Within r2SCAN, Na3CuTe2 (Ibam) is found to have a magnetic moment of 0.00 μ_B/atom.
Within PBE, Li2 Mg1 Sn1 (P6_3/mmc, no. 194) is found to have a magnetic moment of 0.00 μ_B/atom.
Al3 Ni2 Th1 (P6/mmm, no. 191) was studied in r2SCAN, where its magnetic moment equals 0.00 μ_B/atom.
SrI2 (strontium iodide) (Fd-3m, no. 227) was studied in r2SCAN+rVV10, where its magnetic moment equals 0.00 μ_B/atom.
Within PBEsol, α-GeTe (R3m) is found to have a magnetic moment of 0.00 μ_B/atom.
B2 Ge1 Hg1 O6 (I2_12_12_1, no. 24) was studied in PBE, where its magnetic moment equals 0.00 μ_B/atom.
Within r2SCAN, CaTeO4 (calcium tellurate) (Pbcn, no. 60) is found to have a magnetic moment of 0.00 μ_B/atom.
Within r2SCAN+rVV10, CsGdSe2 (R-3m) is found to have a magnetic moment of 0.00 μ_B/atom.